compound & system & theory & remark & relative energy of the final state (zero = neutral passivated site alone + H$_{2}$ gas) [eV] \\
\hline
threefold-coordinated N with a dangling bond (bonded to two Si and one Al) near Si$_{3}$N$_{4}$/Al$_{0.25}$Ga$_{0.75}$N interfaces on polar Al$_{0.25}$Ga$_{0.75}$N faces & 1.2 Å into the amorphous Si3N4 from interface 1, the metal face, (0001), of Al0.25Ga0.75N against Si3N4, total charge 0, reaction: N-H + H′2 → N-H′ + HH′ & HISS & one path at one site in one model; an end point may not be fully relaxed; the path dips below its end; not checked against measurements & 1.29 \\
O dangling bond (backed by one Si) near the interface of SiO2 on Si0.75Ge0.25(001) strained to Si & 5.3 Å into the amorphous SiO2 from interface 1, total charge 0, reaction: O-H + H′2 → O-H′ + HH′ & DFT (r2SCAN) & one path at one site in one model; the products have a lower arrangement; the same calculation in HSE06 missed its lab check & 0.06 \\